First-principles data

r²SCAN gives Fr2NaGaCl5F (space group No. 107) ([110], [001] shear strain component = +3.6%) a static k value of 9.3.
r²SCAN predicts that Ruddlesden–Popper Sr4Ti3O10 (biaxially strained by -1% in the (001) plane) has a static k value of 108.7. Experiment gives unstrained Sr4Ti3O10 (I4/mmm) a static permittivity of 76 (ceramic, microwave frequency).
GGA-PBEsol predicts that Y2InSbO7 (space group No. 40) has a static k value of 18.5.
GGA-PBEsol gives BaIn2O4 (space group No. 141) (with the lattice vectors of BaAu2O4) a static k value of 10.8.